Computed values

CaS3O10 in No. 14 was studied in r²SCAN, where its electron Fröhlich coupling constant equals 3.81, its electron-polaron binding energy Eb equals 236 meV, its electron polaron effective mass equals 2.3 m₀, its hole polaron coupling constant (Froehlich alpha) equals 13.3 and its average LO phonon energy equals 59 meV.